First-principles data

Sr₂HgO₂Br₂ (C2/m) by WC => G_VRH 17.76 GPa, polycrystalline Young's modulus (Hill) 47.45 GPa, Voigt-Reuss-Hill Poisson ratio ν_VRH 0.336, longitudinal acoustic velocity (polycrystalline average) 3.488 km/s, polycrystalline transverse sound velocity 1.734 km/s
Zr₄S₇Te (R3m), in the Sn₄S₇Te lattice by DFT-HSE06 => computed electronic band gap 0.76 eV
Sc₃CoAl₃Ga₂ (P6̄2m) by GAM => density of states within about 0.2 eV of the Fermi energy 0.452 states/eV per atom
Ba₁₀LaMg (I4/mmm) by DFT-PBEsol => density ρ 4.095 g cm⁻³, ⟨dNN⟩ 4.007 Å, a-axis lattice constant 6.380 Å, lattice constant c 30.61 Å, average distance from the Mg site to its 8 nearest neighbors 3.785 Å
PtAu₂Zn₃ (P4/mmm) by DFT-r2SCAN => density ρ 14.36 g cm⁻³, ⟨dNN⟩ 2.699 Å, a-axis lattice constant 2.919 Å, lattice constant c 10.66 Å, average distance from the Pt site to its 8 nearest neighbors 2.653 Å
IrAgCu₂Al₄ (P3m1) by DFT-PBEsol (remark: without LO-TO splitting) => top zone-centre optical mode 362 cm-1
CsCaAs (P4/nmm) by DFT-PBEsol => lowest q = 0 optical phonon frequency ν_opt (minus sign if imaginary) 44.69 cm-1, relative permittivity εr (electronic contribution, averaged over directions) 6.299, lattice thermal conductivity (κxx + κyy + κzz)/3 at 300 K 1.428 W/(m·K), basal-plane (⊥ c) lattice thermal conductivity at T = 300 K 1.808 W/(m·K), c-axis lattice thermal conductivity at 300 K 0.669 W/(m·K), isotopically pure lattice thermal conductivity κ_pure at 300 K, averaged over x, y and z 1.444 W/(m·K)
IrGa (P6₃/mmc) by DFT-PBEsol (remark: without LO-TO splitting) => top zone-centre optical mode 224 cm-1
CsYIn₂I₄Br₂ (P1) by DFT-r2SCAN (remark: doubtful: the differences between the cells may be largely numerical noise or rounding) => computed lowest direct band-gap energy E_dir 2.990 eV
Mg₂CdZn₃Te₆ (P3m1) by PET-OMat-S (machine-learned potential) => V/N 32.3 Å³/atom
TiHfCN (I4̄m2) by DFT-r2SCAN => electron-phonon resistivity at 300 K 20.3 μΩ-cm
cubic Ca₂Ge, (001)-plane biaxial strain: +0.75% by WC => computed lowest direct band-gap energy E_dir 0.534 eV
ScGaN₂ (R3̄m), +2.4% uniaxial deformation along [112̄0] by DFT-PBEsol => E_strain 4.722 meV/atom, uniaxial normal stress (compression negative) 6.137 GPa
Cu₃S₂ (R32), in the Pd₃S₂ lattice by DFT-r2SCAN (remark: without LO-TO splitting) => top zone-centre optical mode 245 cm-1
RbGeO6I (P312) by DFT-PBEsol => formation enthalpy -1.23 eV/atom
TaNbC₂ (P6̄) by DFT-HSE06 => computed electronic band gap 0.00 eV